Simulation summary

Crystal; Functional; Remark; Reaction enthalpy at 298 K [eV]
reaction Ti(N(CH3)2)3Cp(g) + 1/2 [Al(N(CH3)2)3]2(g) + 15/2 H2(g) → TiAl(s) + 3 HN(CH3)2(g) + 3 CH3NCH2(g) + 5 CH4(g); ωB97M(2) with measured sublimation enthalpies and rev-vdW-DF2's formation energy of the solid; the same calculation in ωB97M-V missed its lab check; 1.10